First-principles data

According to DD-RSH-CAM, niobium on a lattice site (NbGe) in diamond-cubic Ge in Fd3̄m has a Nb off-site displacement, q = 0 of 0.27 Å and a Nb off-site displacement, q = -1 of 0.13 Å.